DFT results

[r2SCAN] amorphous In-Ga-Zn oxide (In:Ga:Zn = 10:1:1), O atom (bonded to 2 In and 1 Zn; 3.32 Å from the defect) at an O vacancy (charge +2; the missing O was bonded to 2 In and 1 Ga; nearest metals In at 2.0 Å, In at 2.2 Å, Ga at 2.3 Å, In at 3.6 Å and Zn at 3.8 Å) (remark: such values missed their lab check; a learned potential made the glass; includes a lasting rearrangement of the glass): quadrupole coupling C_Q of ¹⁷O = 5.29 MHz, field-gradient asymmetry η = 0.60
[r2SCAN] beta-Si3N4, Al_Si–O_i center, most stable geometry for each charge state (remark: not checked against measurements): relaxation volume (charge 0) = 7.0 Å³
[transition-state theory on optB88-vdW//r²SCAN+rVV10 (no better than guessing on published processes)] bare Ru(0001) vs. a-Ta2O5 (4.7 OH/nm²), initial uptake of bis(2,4-dimethylpentadienyl)ruthenium with no inhibitor, 10 Pa precursor partial pressure (remark: r2SCAN+rVV10 missed its lab check on sticking probabilities; first steps on ideal surfaces, not a film's selectivity; one patch of a glass that a learned potential made; the slab has a lower form; this approach missed its lab check on selectivity; uptake on Ru(0001) may be too high; uptake on Ta2O5 may be too high): log10 of the uptake rate on Ru(0001) over that on Ta2O5 (150 °C) = 0.0, log10 of the uptake rate on Ru(0001) over that on Ta2O5 (250 °C) = 0.0, log10 of the uptake rate on Ru(0001) over that on Ta2O5 (350 °C) = 0.0
[r²SCAN+rVV10] single-layer GeS with the SnS-type structure, at +4% biaxial strain, in a form with the polar displacement turned along the zigzag axis, on the polar form's lattice (remark: not checked against measurements): energy relative to the polar form = 949.49 meV per 4-atom cell
[r²SCAN+rVV10] hexagonal wurtzite GaN(0001) slab between the Nb-terminated (111) surfaces of two NbN electrodes shorted together, 8 cation layers thick, rock-salt NbN strained to match the film, single domain (remark: not checked against measurements): mean out-of-plane polar cation-anion offset in the bulk = 0.64 Å
[HSE06-D3(BJ)//r²SCAN+rVV10] amorphous SiO2 film surface with an areal OH density of 4.1/nm², reaction O-[C3H9Si]* + Ru(EtCp)2 → O-Ru(EtCp)* + [C3H9Si]EtCp (Ru(EtCp)2 = bis(ethylcyclopentadienyl)ruthenium) at a full inhibitor layer of (dimethylamino)trimethylsilane (bound by SiMe3(NMe2) + H* → SiC3H9* + C2H7N; 2.8 per nm²), lateral cell area: 1.45 nm² (remark: not checked against measurements; from a constrained structure, not a true saddle; one patch of a glass that a learned potential made; the slab has a lower form): transition-state energy (relative to the separated reactants) = 4.41 eV, activation barrier (from the adsorbed state) = 5.11 eV
[transition-state theory on ωB97M-V//r²SCAN+rVV10] amorphous HfO2 with 6.7 OH per nm², reaction Hf(NMe2)4 → HfC8H24N4(H)* (in which the surface's O-H bond parts, with what it took from the surface in brackets; Hf(NMe2)4 = tetrakis(dimethylamido)hafnium) at a full inhibitor layer of methoxytrimethylsilane (bound by SiMe3(OMe) + H* → SiC3H9* + CH4O; 2.5 per nm²), 1.19 nm² cell, gas at 10 Pa (remark: not checked against measurements; an unconfirmed saddle; one patch of a glass that a learned potential made; with estimated vibrations): Arrhenius activation energy of the reaction from the adsorbed state (250 °C) = 0.35 eV, log10 of the rate constant of the reaction from the adsorbed state in s⁻¹ (250 °C) = 7.8, log10 of the forward rate per site in s⁻¹, ignoring the reverse reaction (250 °C) = -0.8
[r2SCAN] RhTe2 (No. 205), r2SCAN-optimized geometry: product ρλ of resistivity and mean free path (constant mean free path) = 14.9 ×10⁻¹⁶ Ω m²
[rev-vdW-DF2//r²SCAN+rVV10] disordered RuO2 layer on Ru(0001), with 3.8 OH per nm² (a model of ruthenium's native oxide), reaction O-H* + RuO4 → O-RuO3(OH)*, 1.57 nm² cell (remark: r2SCAN+rVV10 missed its lab check on barriers; a structure isn't fully relaxed; includes a rearrangement of the surface; its electronic state is in doubt; one patch of a glass that a learned potential made): activation barrier (from the adsorbed state) = 0.68 eV
[LAK on r²SCAN geometries] a-In-Zn-O (cation ratio In:Zn = 1:3), Zn atom (bonded to 4 O; 3.93 Å from the defect) (the lower in coupling of 2 such) at an O vacancy holding one H (charge +1; as H on metal; the missing O was bonded to 1 In and 3 Zn; nearest metals Zn at 1.9 Å, Zn at 1.9 Å, Zn at 2.5 Å, In at 2.7 Å and In at 3.3 Å) (remark: such values missed their lab check; a learned potential made the glass; the structure isn't a minimum in HSE06): quadrupole coupling C_Q of ⁶⁷Zn = -25.8 MHz
[rev-vdW-DF2] SiH3SiHSiH3 adsorbate on the Co/Si-terminated CoSi2(110) facet (remark: an adsorbate has partly split; some starts fell apart, so it may be short-lived): net Bader charge on the adsorbate = -0.04 e, work function change on adsorption (one adsorbate per 1.21 nm²) = -0.17 eV, highest harmonic wavenumber of the adsorbate = 2126 cm-1
[r²SCAN ΔSCF] Ti3AlC(001)/m-HfO2(001)/Ti3AlC(001) MIM structure, C atom (bonded to 6 Ti at 2.02 to 2.10 Å; 2.9 Å from the defect's centre; 2.0 Å into the electrode from the electrode's outer plane) at interstitial H (4.1 Å into the electrode from the electrode's outer plane) in a stack (remark: atoms' shifts narrowly missed their lab check; one small model of the interface; the stack's own moments are left out): core-level C 1s binding energy (from the Fermi level, calibrated to one measured line) = 282.03 eV, core-level C 1s binding-energy shift (relative to the mean line inside the electrode without the defect) = 0.04 eV
[ωB97M-V/SMD//B3LYP-D4 with no outer waters] aqueous conversion of [Mg(HPO4)(H2O)5] (octahedral, singlet, ligand bound by 1 phosphoryl O, protonated at phosphoryl O) to [Mg(HPO4)(H2O)4] (octahedral, singlet, ligand bound by 2 phosphoryl O, protonated at phosphoryl O), balanced by liquid water; ligand, in any protonation state: phosphate (remark: not checked against measurements): standard Gibbs energy change at 25 °C = 8.1 kJ/mol
[ωB97M-V/SMD//B3LYP-D4] second transition state in the aqueous cleavage of the Ge-N bond of Ge(OH)3-NHGe(OH)3 (a cluster model of the oxidised surface of a nitride of Ge) by acid hydrolysis with H3O⁺, 3 further explicit waters, etchant at 1 mol/L, associative path; at this point: Ge-N breaks and H transfer: Ge-N Wiberg bond order (bond to the leaving group) = 0.08, intrinsic atomic orbital charge on the central Ge = 1.78 e, intrinsic atomic orbital charge on the leaving N = -0.96 e
[RPBE on rescaled r²SCAN geometries] RuSi (No. 221), chlorine trapped by the ruthenium vacancy, Cl coordinated by 6 Si and 2 Ru, vacancy formation energy included, Cl referenced to Cl2 gas and removed Ru to elemental Ru (remark: not checked against measurements): solution energy (without zero-point energy) = 6.10 eV, solution energy (with zero-point energy from r2SCAN) = 6.13 eV
[PBEsol + Boltzmann transport with a constant mean free path] In3S4 (Fd-3m), r2SCAN structure (remark: the same calculation in r2SCAN missed its lab check): ordinary weak-field Hall coefficient at 295 K (negative if electron-like) = -8.82 ×10⁻¹⁰ m³/C
[r²SCAN+rVV10] p(2×2) asymmetric-dimer phase of bare Si(100), band of the antisymmetric deformation of CH3 bonded to Si (6 modes per cell) at the reacting site after the step SiMe3Cl → SiMe3* + Cl*, lateral cell size 1.2 nm² (remark: the product may have lower forms): harmonic wavenumber (intensity-weighted mean) = 1435 cm-1, harmonic wavenumber with D in place of H = 1036 cm-1
[r²SCAN+rVV10] a free-standing (110) film of 6 cation layers cut from tetragonal (P42/nmc) Hf0.5Zr0.5O2, indexed on a 3.6 × 3.6 × 5.2 Å cell, Hf and Zr in alternate planes, with 1 × (O replaced by 2 F) on each face per 26 Å² cell (remark: not checked against measurements; it may have no barrier to the lower form; only metastable): mean cation Bader charge in cation layer 1 (counted from the face with the higher vacuum level) = 2.68 e, mean cation Bader charge in cation layer 2 (counted from the face with the higher vacuum level) = 2.67 e, mean cation Bader charge in cation layer 3 (counted from the face with the higher vacuum level) = 2.67 e, mean cation Bader charge in cation layer 4 (counted from the face with the higher vacuum level) = 2.68 e, mean cation Bader charge in cation layer 5 (counted from the face with the higher vacuum level) = 2.67 e, mean cation Bader charge in cation layer 6 (counted from the face with the higher vacuum level) = 2.68 e
[DD-RSH-CAM] ferroelectric LiNbO3, Mg_Nb defect: transition level above valence band (+2/+1) = 1.95 eV, transition level below conduction band (+2/+1) = 4.35 eV, transition level above valence band (+1/0) = 2.57 eV, transition level below conduction band (+1/0) = 3.72 eV, transition level above valence band (0/-3) = 2.67 eV, transition level below conduction band (0/-3) = 3.62 eV
[r2SCAN] contact between the (111) face of face-centered cubic rhodium and the (001) face of ZrSi2 in the C49 structure, stacking from bottom to top, 17:4 coincidence cell, strain ≤ 2.2%, close-packed rows rotated by 11° from one crystal to the next (remark: an idealized interface): interlayer spacing (between the lower Rh and the upper ZrSi2) = 1.98 Å, shortest Rh-Si distance (between the lower Rh and the upper ZrSi2) = 2.25 Å, shortest Rh-Zr distance (between the lower Rh and the upper ZrSi2) = 2.45 Å
[HSE06] alpha-Al2O3, C_Al defect, most stable geometry for each charge state (remark: not checked against measurements): transition level above valence band (+1/0) = 4.74 eV, pressure coefficient of the transition level's height above the valence band (+1/0) = -15 meV/GPa, pressure coefficient of the transition level's depth below the conduction band (+1/0) = 67 meV/GPa
[RPBE on rescaled rev-vdW-DF2 geometries] As in place of one Si atom 5.4 Å below the Sc-terminated ScSi(010) surface, axes c < a < b (remark: the same calculation in rev-vdW-DF2 missed its lab check on pure metals): substitution energy (As taken from gaseous AsH3 minus 3/2 H2, Si returned to solid Si) = -0.56 eV
[RPBE//r²SCAN+rVV10] bare Pt(111), reaction SiMe3(NMe2) → SiMe3* + NMe2* (SiMe3(NMe2) = (dimethylamino)trimethylsilane), 1.07 nm² cell (remark: not checked against measurements; its electronic state is in doubt): reaction energy (from the separated reactants to the adsorbed products, with the surface annealed) = 0.49 eV
[rev-vdW-DF2] reaction Ti(N(CH3)2)(Cp)* → Ti(Cp)* + N(CH3)2* on Al-terminated γ-TiAl(110): Ti-N distance in the transition state (breaking bond) = 3.11 Å, magnitude of the transition state's imaginary frequency (rigid slab) = 168 cm-1, net Bader charge on the adsorbate in the transition state = -0.38 e, zero-point correction to the forward barrier = -0.04 eV